When the reaction Al(CH3CH(CH2)CH3)3Cl* → Al(CH3CH(CH2)CH3)2Cl* + CH3CH(CH2)CH3* on Al-terminated θ-CuAl2(001) is calculated with rev-vdW-DF2 (remark: this method missed its lab check; only an estimate, as no saddle converged), the E$_{TS}$ − E$_{IS}$, with the adsorbed reactant as initial state is 0.38 eV.
When gaseous acac (name: the neutral radical of the acetylacetonato ligand) is calculated with PBE0-D3(BJ)//ωB97X-D3(BJ) (remark: this method's mean absolute error is over its lab check's limit), the adiabatic electron affinity EA_ad is 2.69 eV.
We ran transition-state theory on optB88-vdW//r2SCAN+rVV10 on HfCl4 adsorbed on a full inhibitor layer of 2,2,6,6-tetramethyl-3,5-heptanedione (enol) (bound by Hthd + NH2* → C11H19O2* + NH3; 1.7 per nm²) on amorphous Si3N4 with 4.3 NH2 and 4.3 NH per nm² (1.16 nm² cell) (remark: not checked against measurements; one patch of a glass that a learned potential made; the slab has a lower form; with estimated vibrations) and found that its log10 of the rate coefficient for molecular desorption in s⁻¹ at 150 °C is 11.2, its log10 of the rate coefficient for molecular desorption in s⁻¹ at 250 °C is 12.2 and its log10 of the rate coefficient for molecular desorption in s⁻¹ at 350 °C is 12.9.
When a tetragonal BaTiO$_3$(001) thin film (space group P4mm) with rhodium (001) top and bottom electrodes shorted together (17 cation planes thick, ending in BaO, fcc Rh strained to fit the film, abrupt single-domain model) is calculated with LDA on r2SCAN+rVV10 geometries (remark: not checked against measurements; a band edge may be pinned at the Fermi level), the out-of-plane E-field in the film (negative if depolarizing) is 1.0 MV/cm.
When a Ga atom (bonded to 4 O; 3.81 Å from the defect) at an O vacancy (charge 0; the missing O was bonded to 2 In, 1 Ga and 1 Zn; nearest metals In at 1.8 Å, In at 1.9 Å, Ga at 2.2 Å, Zn at 2.5 Å and Ga at 3.6 Å) in amorphous indium gallium zinc oxide with an atomic ratio of In:Ga:Zn = 1:3:2 is calculated with DFT-r2SCAN (remark: not checked against measurements; a learned potential made the glass; with the core hole its sign may differ), the initial-state Ga 1s core-level shift (CLS) from the mean Ga binding energy in the defect-free film is 0.04 eV and the initial-state Ga 1s core-level shift (CLS) from the same atom's binding energy in the pristine structure is 0.12 eV.
We ran RPBE//r2SCAN+rVV10 on the etch step *InF2 + HCl(g) → *InF2-Cl + H (on 1 O) (HCl splitting its H-Cl bond) on fluorinated bixbyite In$_2$O$_3$(111) surface with 3.4 bridging F/nm² (simulation box with 1.78 nm² in-plane area) (remark: not checked against measurements) and found that its energy change on forming the product from the separated reactants is -0.62 eV.
When the reaction SiH2Cl2(g) → SiH2Cl* + Cl* (dissociative adsorption) at the two atoms of one dimer (bare Si and bare Si) on H-passivated Si$_{0.75}$Ge$_{0.25}$(001)-2×1, except at the reaction site (slab model with a 2.41 nm² lateral cell) is calculated with HSE06-D3(BJ)//r2SCAN+rVV10 (remark: r2SCAN+rVV10 missed its lab check on barriers; one random arrangement of the alloy), the E$_a$ from the adsorbed state is 0.02 eV, the E$_{TS}$ relative to separated reactants is -0.50 eV, the reverse barrier height E$_b$,rev is 2.07 eV and the energetic span of the reaction path (largest rise from any state to a later one) is 0.02 eV.
When a Ga atom (with a share of the trapped electrons; neighbours O at 1.86, 1.91, 2.05 and 2.08 Å; nearest metal Zn at 2.35 Å; 1.82 Å from the defect) at an O vacancy (charge 0; the missing O was bonded to 1 Ga and 2 Zn; nearest metals Zn at 1.3 Å, Ga at 1.8 Å, Zn at 2.8 Å, Ga at 3.0 Å and Zn at 3.1 Å) in amorphous GaZnO_x (Ga/Zn = 2/1) is calculated with DFT-r2SCAN (remark: not checked against measurements; a learned potential made the glass; includes a lasting rearrangement of the glass; with the core hole its sign may differ), the initial-state Ga 1s core-level shift (CLS) from the mean Ga binding energy in the defect-free film is -0.78 eV and the initial-state Ga 1s core-level shift (CLS) from the same atom's binding energy in the pristine structure is -0.12 eV.
We ran r2SCAN + 3- and 4-phonon and isotope scattering on wurtzite GaN (P63mc) (remark: not checked against measurements) and found that its mean phonon relaxation rate 1/τ (T = 300 K, f = 1 THz) is 1.2 ns⁻¹, its mean phonon relaxation rate 1/τ (T = 300 K, f = 1.5 THz) is 2.2 ns⁻¹, its mean phonon relaxation rate 1/τ (T = 300 K, f = 2 THz) is 3.8 ns⁻¹, its mean phonon relaxation rate 1/τ (T = 300 K, f = 3 THz) is 12 ns⁻¹, its mean phonon relaxation rate 1/τ (T = 300 K, f = 4 THz) is 30 ns⁻¹ and its mean phonon relaxation rate 1/τ (T = 300 K, f = 6 THz) is 27 ns⁻¹.
When an ordered monolayer of the thiol C11H24OS (R-SH → RS* + ½ H2, R = 11-hydroxyundecyl) on bare Cu(111) is calculated with optB88-vdW on rev-vdW-DF2 geometries (remark: this kind of calculation missed its lab check; without the metal adatoms that real thiolates bind), the packing density with the lowest energy per molecule among 3.64, 4.55 and 5.21 is 5.21 molecules/nm².
When hydrogen adatom on C$_2$H$_5$-precovered ruthenium (0001) (5.9 × 10¹⁴ C$_2$H$_5$ per cm²) (slab area 1.02 × 10⁻¹⁴ cm² per cell) is calculated with optB88-vdW//rev-vdW-DF2 (remark: the same calculation in rev-vdW-DF2 missed its lab check on clean surfaces), the formation energy relative to H$_2$(g) is -0.49 eV and the adsorption energy penalty vs. the clean surface (positive = weaker binding) is 0.07 eV.
When an Al atom (in AlClHO; bonded to O and Cl, and to 2 O of the surface) of the adsorbed product of the step O-AlMeCl* + H2O → O-AlCl(OH)* + CH4 (earlier: AlMe2Cl monomer binds at O-H and loses Me as CH4) on a-InGaZnO$_4$ functionalized with OH at 6.9 groups/nm² (coverage 0.86 × 10¹⁴ cm⁻²) is calculated with r2SCAN ΔSCF on r2SCAN+rVV10 geometries (remark: not checked against measurements; one small patch, and a learned potential made the glass; the surface is metastable, as it has a lower form; the product may have lower forms), the Al 2p3/2 binding energy shift relative to Al bonded to 2 C and Cl in gas-phase AlMe2Cl is -1.21 eV, the initial-state part of the Al 2p3/2 shift (relative to Al bonded to 2 C and Cl in gaseous AlMe2Cl) is -0.24 eV and the final-state (screening) part of the Al 2p3/2 shift (relative to Al bonded to 2 C and Cl in gaseous AlMe2Cl) is -0.97 eV.